Computed values

When the etch step (*Si)SiF3 + Cl(g) → *Si• + SiClF3(g) (Cl• breaking the last Si-Si back bond; once the site has reacted with 2 F2) on Si(110) with one F on each top Si atom (1.25 nm² surface cell) is calculated with rev-vdW-DF2//r2SCAN+rVV10 (remark: r2SCAN+rVV10 missed its lab check on barriers; a barrierless path may exist; semilocal DFT tends to lower or remove radicals' barriers), the activation energy from the adsorbed state is 0.13 eV, the reverse activation barrier relative to the adsorbed products is 3.58 eV and the largest cumulative energy rise from any state to a later one on the reaction and desorption pathway is 0.22 eV.
We ran r2SCAN+rVV10 on the etch step (*O)3Si(OH) + H2O(g) → (*O)2Si(OH)2 + *OH (H2O breaking the Si-O back bond) on amorphous SiO2 surface bearing 1.4 free OH groups per square nanometer (reaction site: Si, initial bonds to O: 1.62, 1.63, 1.65 and 1.66 Å, bond broken: 1.66 Å, cell area: 1.45 nm²) (remark: this method missed its lab check on barriers; one patch of a glass that a learned potential made; one site of one small amorphous model; the surface is metastable, as it has a lower form) and found that its activation energy from the adsorbed state is 0.57 eV, its barrier height relative to the separated reactants is -0.21 eV and its reverse barrier is 1.57 eV.